First-principles data

We ran rev-vdW-DF2//r2SCAN+rVV10 on the ligand transfer O* + WOF4 → O-WOF3* + F*, which hands F to a top Si atom (originally bonded to 4 O) on amorphous SiO2 with 1.4 free OH groups per square nanometre (lateral cell area of 1.45 nm²) (remark: not checked against measurements; one patch of a glass that a learned potential made; the site is in a strained three-membered ring; the surface is metastable, as it has a lower form) and found that its adsorption energy before reaction (negative if bound) is -0.79 eV, its reaction energy (from the separated reactants to the product) is -1.75 eV and its reaction energy (from the separated reactants to the product, at the best site found) is -1.87 eV.
When AlFI2(a) → AlFI(a) + I(a) on the Al-terminated (10-11) face of Ni2Al3 is calculated with optB88-vdW//rev-vdW-DF2 (remark: the same calculation in rev-vdW-DF2 missed its lab check), the activation barrier from the adsorbed reactant is 0.35 eV and the energy of the transition state relative to the gas-phase reactant is -2.51 eV.
We ran PBEsol on HSE06 geometries on a defect pair of an Al atom occupying a Hf lattice site and an Al atom occupying a Hf lattice site in HfZrO4 (HZO) [Pc, #7] (polar orthorhombic phase, Hf and Zr in alternate (001) planes, charge -1, spin 1/2, about C1 symmetry, nucleus: Zr with 7 O at 2.03 to 2.33 Å, 2.22 Å from the atom with the most spin) (remark: this charge is never the stable one) and found that its quadrupole coupling eQVzz/h of ⁹¹Zr is -32.1 MHz and its net spin on the atom (in its Voronoi cell) is -0.006 electrons.
When a surface Al atom (bonded to 9 Al, and to Mo of the adsorbate; 0.1 Å below the adsorbate-free surface's top heavy atom) beside intact adsorbed MoCl5 on bare Al(111) surface (adsorbate coverage of 0.91 per nm²) is calculated with r2SCAN on r2SCAN+rVV10 geometries (remark: may be in another magnetic state), the Bader charge of Al (ground state) is -0.30 e and the Bader charge of Al (with the core hole, counting its charge) is -1.73 e.
When Si2H6* → 2 SiH3* on acac-precovered Ru(0001) (1.9 acac/nm²) (1.59 nm² cell, acac: acetylacetonate) is calculated with harmonic transition-state theory on RPBE//rev-vdW-DF2 (remark: an adsorbate has partly split; it may split as it lands; the barrier may be too high, as the path starts above the reactants' lowest state; an earlier saddle may be higher), the log10 of the forward rate constant in s⁻¹ (200 °C) is 4.7, the log10 of the forward rate constant in s⁻¹ (300 °C) is 6.2 and the log10 of the forward rate constant in s⁻¹ (400 °C) is 7.1.
We ran r²SCAN on Co [P63/mmc] (in tension along [0001], other stresses relaxed) (remark: not checked against measurements; this functional wrongly puts hcp cobalt above fcc, which may make its peak early; in PBEsol an instability sets in before the peak) and found that its engineering tensile strain at the peak stress is 30 %.
We ran r²SCAN on an extra Co atom in amorphous AlN (charge +1, mean over cells' lowest sites) (remark: this method missed its lab check; a learned potential made the glass) and found that its distance from Co to its nearest atom is 1.86 Å.
When a shorted capacitor of wurtzite Al0.67Sc0.33N (0001) on Al(111) and under Ru(0001) (8 cation planes thick, ordered alloy with zigzag chains of the rarer cation, fcc Al and hcp Ru strained to fit the film, abrupt single-domain model) is calculated with r2SCAN+rVV10 (remark: not checked against measurements), the lower principal strain of the bottom electrode to fit the film (positive if tensile) is 0.0 %, the higher principal strain of the bottom electrode to fit the film (positive if tensile) is 0.5 %, the lower principal strain of the top electrode to fit the film (positive if tensile) is 0.3 % and the higher principal strain of the top electrode to fit the film (positive if tensile) is 0.8 %.
When vacancy-mediated Mo diffusion in orthorhombic TiSi (titanium monosilicide) [Pnma, #62] (substituting for Ti, with an Ti vacancy partner, cell setting b < c < a) is calculated with r²SCAN (remark: not checked against measurements), the solute-vacancy binding energy (positive if they attract) is 0.27 eV.
When Sb impurity at the bcc-Mo Σ13(431)[-111] STGB (A = 1.01 nm² per solute) is calculated with RPBE (remark: only its sign in r2SCAN was checked against measurements), the Rice-Wang change in the work of separation per solute atom (negative if embrittling) (solute left where the cleavage finds it) is -1.82 eV.
When an O vacancy with added F near the interface of monoclinic HfO2(001) on amorphous SiO2 (0.8 Å into the monoclinic HfO2 from interface 2) is calculated with HSE06 (remark: one site in one model; this method missed its lab check), the transition level above valence band of monoclinic HfO2 (+1/0) is 5.14 eV.
When N on P's site next to a vacancy of Ga in zinc-blende GaP [F-43m] (in its lowest form at each charge) is calculated with DD-r2SCAN (remark: not checked against measurements), the relaxation volume (charge -1, Fermi level at the valence band top) is -22.1 Å³, the relaxation volume (charge -1, Fermi level at the conduction band bottom) is -19.2 Å³, the slope of the formation energy with tensile biaxial strain in the (001) plane (charge -1, Fermi level at the valence band top) is 143 meV/%, the slope of the formation energy with tensile strain under uniaxial stress along [110] (charge -1, Fermi level at the valence band top, minimum over orientations) is 21 meV/% and the slope of the formation energy with tensile strain under uniaxial stress along [110] (charge -1, Fermi level at the valence band top, maximum over orientations) is 119 meV/%.
When a defect pair of P on the In site and P on the In site in InP (indium phosphide) (ground-state structure at each charge state q) is calculated with HSE06, the lowest principal value of the elastic dipole (positive if it expands the crystal) (charge +2, Fermi level at the valence band top) is -18.8 eV, the middle principal value of the elastic dipole (positive if it expands the crystal) (charge +2, Fermi level at the valence band top) is -17.9 eV and the highest principal value of the elastic dipole (positive if it expands the crystal) (charge +2, Fermi level at the valence band top) is 0.8 eV.
When rock salt ZnO with Li on 16.7% of the cation sites and Ga on 16.7% of the cation sites (stress-free, one quasi-random Zn32Li8Ga8O48 cell) is calculated with r2SCAN+rVV10, the effective coordination number of O is 5.8 and the mean bond length of O is 2.095 Å.
We ran r²SCAN on an In atom (neighbours O at 2.07, 2.07, 2.13, 2.17 and 2.18 Å; nearest metal Ga at 3.14 Å; 2.66 Å from the defect) at interstitial H (charge +1; as a hydroxyl; nearest metals In at 2.7 Å, In at 2.7 Å, In at 2.8 Å, Ga at 3.0 Å and Ga at 3.4 Å) in a-InGaO (In:Ga = 1:1) (remark: such values missed their lab check, which had only other elements; a learned potential made the glass; the sign means little, as η is near 1) and found that its quadrupole coupling C_Q of ¹¹⁵In is 68 MHz and its field-gradient asymmetry η is 0.87.
When a Bi atom occupying a Ga lattice site in GaAs (gallium arsenide) (charge +2, atom: Ga with 4 As at 2.44 to 2.48 Å, 4.1 Å from the defect) is calculated with r2SCAN ΔSCF (remark: such values missed their lab check, which had only other elements; one k-point can split like atoms by about 0.3 eV), the core-level Ga 2p binding-energy shift (relative to the perfect crystal) is 0.51 eV, the initial-state part of the Ga 2p shift (relative to the perfect crystal) is 0.53 eV and the final-state (screening) part of the Ga 2p shift (relative to the perfect crystal) is -0.02 eV.